DFT (r2SCAN) run on CaEuNCl (space group R3m) finished: magnetisation = 1.02 T